TiSnS4 (Imma), (110) surface, 7.6 Å film
functional: DFT-PBE
VBM depth below vacuum: 6.2 eV